DFT (PBE) predicts that AlSb has a cell length a of 6.224 Å, a calculated density of 4.098 g/cc and an average nearest-neighbor distance of 2.695 Å. When it is measured, a = 6.136 Å (zincblende, 298 K) and the density is 4218 kg/m³ (298 K).
DFT (PBE) predicts that Fe3Ni4Hg (space group Pmmm) (-0.8% biaxial strain in the (001) plane) has a cell length a of 3.618 Å, a unit cell dimension b of 3.694 Å, a unit-cell parameter c of 7.431 Å, a calculated density of 10.08 g/cc, an average nearest-neighbor distance of 2.507 Å and a smallest first-neighbour distance of iron of 2.467 Å.